With r2SCAN, we obtain for GdSeO3Cl (#62) a Curie Weiss temperature of -0.27 K.
With r2SCAN, we obtain for RuRbCsO4 (#11) a Curie Weiss temperature of -7.1 K.